Calculated properties

Ga4BAs5 (space group R3m), -1% uniaxial strain along [11-20] by r²SCAN-L (remark: doubtful: the gap is so narrow that the bands may be crossed or inverted) → calculated minimum vertical band gap 0.099 eV
Zn3PI3 (space group Pm), under uniaxial strain of -3.6% in the [100] direction by HSE03 → calculated minimum vertical band gap 2.789 eV
AgGaC4N4 (space group P-43m) by HSE → calculated minimum vertical band gap 5.823 eV
Hg2Cd3S2Te3 (space group Imm2), using the Hg2Zn3S2Te3 cell parameters by HSE → calculated minimum vertical band gap 0.797 eV